Calculated properties

According to HSE06, BaCdThO4 (Cmc2_1) has a calculated minimum vertical gap between the valence and conduction bands of 4.23 eV.

At the r2SCAN level, CrNiSi (Cmcm) shows a largest atom-resolved magnetic moment of 3.05 Bohr magnetons, a net magnetization of 0.00 T, a magnitude of the spin polarization at the Fermi level of 0.0 % and an energy gain of the FM state over the most stable alternative spin configuration of -350 meV per magnetic atom.

According to PBEsol+DMFT at 600 K, paramagnetic, V2SiO4 (Fd-3m) (double counting: following, kelvin: 600) has a DMFT spectral gap in the paramagnetic state of 2.2 eV, a largest dynamically screened local magnetic moment along a single axis in the paramagnetic phase (DMFT) of 2.9 Bohr magnetons and a largest unscreened (instantaneous) local moment along one axis within DMFT of 2.96 Bohr magnetons.

At the r2SCAN level, NaCuCd (Imma) shows a calculated density of 5.67 g cm⁻³, a cohesive energy per atom of 1.98 eV atom⁻¹ and an electronic density of states at the Fermi level N(E_F) of 0.34 per eV per atom.

At the r2SCAN level, CaCo2MnO6 (Cmcm) shows a calculated minimum vertical gap between the valence and conduction bands of 1.89 eV.

At the r2SCAN+rVV10 level, K2Y4Cu4Se9 (C2/m) shows a K_0 of 53 GPa.

At the HSE06+D3 level, VPS3 (C2/m) shows a net magnetization of 0.00 μB per atom.

At the HSE06 level, CsLiCl2 (P4/nmm) shows a calculated minimum vertical gap between the valence and conduction bands of 6.62 eV, a calculated density of 3.02 g cm⁻³ and an energy above the lowest-energy combination of other phases of 14 meV atom⁻¹.